Computed values

Q: What does DFT (r2SCAN) give for the (100) face of FrK$_{2}$CrO$_{4}$ in I-42m (9.6 Å thin film)?
A: The largest spin moment on one atom is 0.934 μB.

Task: estimate the r2SCAN+rVV10 result for the (110) face of Sc$_{2}$CrF$_{8}$ in C2/m (5.1 Å thin film).
Answer: largest spin moment on one atom 3.261 μB

Q: What does DFT (r2SCAN) give for the (11-20) face of KUF$_{6}$ in R-3 (7.7 Å thin film)?
A: The largest spin moment on one atom is 0.860 μB.

Q: What does PBEsol+SOC give for a neutral H interstitial defect in LaInF$_{6}$ in Fm-3m (supercell of 32 atoms) (remark: doubtful: differences from other cells or methods may come from unequal k-meshes, smearings or other settings)?
A: The largest spin moment on one atom is 0.368 μB.

Task: estimate the HSEsol result for the (001) face of MoGe$_{2}$O$_{6}$ in C2/c (7.9 Å thin film).
Answer: largest spin moment on one atom 0.580 μB

Q: What does DFT (PBEsol) give for EuHgPb in P6$_{3}$mc?
A: The largest spin moment on one atom is 6.877 μB.

Task: estimate the hybrid DFT (HSE06) result for vanadium replacing Ti (site 2 of 2) in Zr$_{2}$Ti$_{4}$CrN$_{7}$ in I4/mmm (with 5% vanadium) (remark: not the ground state).
Answer: largest spin moment on one atom 2.762 μB

Q: What does DFT (r2SCAN) give for UZr$_{3}$S$_{4}$Se$_{4}$ in Pm?
A: The largest spin moment on one atom is 1.886 μB and the energy of mixing from USSe and ZrSSe in the Pnma structure is 24.54 meV/atom.

Q: What does HLE16 give for BaTi$_{2}$HfO$_{6}$ in Pmn2$_{1}$?
A: The largest spin moment on one atom is 1.036 μB.

Q: What does LDA+U give for CrOCl in Pmmn?
A: The largest spin moment on one atom is 2.907 μB.

Task: estimate the DFT (r2SCAN) result for a neutral Cl vacancy in Cs2LiTlCl6 in Fm-3m (30-atom cell).
Answer: largest spin moment on one atom 0.297 μB

Q: What does hybrid DFT (HSE06) give for the neutral Ce vacancy in CeN in Fm-3m (supercell of 32 atoms)?
A: The largest spin moment on one atom is 0.897 μB.